Simulation summary

| crystal | symmetry | method | ni(600 K) [cm^-3] | ni(900 K) [cm^-3] |
|---|---|---|---|---|
| VFeRuAl | F-43m, no. 216 | HSE06+SOC | 6.2e+16 | 1.4e+18 |